Mn2Co5 [R-3m, no. 166]; r²SCAN; ρ 8.229 g cm⁻³; average nearest-neighbour interatomic distance 2.495 Å; unit cell dimension a 2.554 Å; lattice constant c 43.35 Å; mean distance between the manganese site and the 12 closest atoms 2.591 Å
OsNiF6 [R-3, no. 148]; TPSS (remark: doubtful: it includes the strain energy of another functional's geometry); E_form -1.6 eV/atom